Calculated properties

Formula; Case; Method; Remark; Band composition (share of the assigned motion) [%]
hydroxylated monoclinic HfO2(-111), with 2.3 terminal OH and 2.3 bridging OH per nm²; "band of the umbrella of CH3 bonded to C (mixed with the bend of CH bonded to two C and Ru; C-C stretch of CH bonded to two C and Ru; one mode per cell) at the reacting site after the step O-H* + Ru(EtCp)(dmpd) → O-Ru(EtCp)* + Hdmpd (dmpd = 2,4-dimethylpentadienyl), 1.3 nm² cell"; r²SCAN+rVV10; the product may have lower forms; 37
hydroxylated (101) face of α-cristobalite SiO2 with 4.9 OH nm⁻² present as single silanols; "band of the rock of CH3 bonded to C (mixed with the C-C stretch of CH3 bonded to C; 2 modes per cell) at the reacting site after the step O-SiMe3* + SiH2(NEt2)2 → O-SiH2(NEt2)* + SiMe3(NEt2) (earlier: SiMe3(NMe2) binds at O-H and loses NMe2 as HNMe2), lateral cell size 1.6 nm²"; r²SCAN+rVV10; the product may have lower forms; 46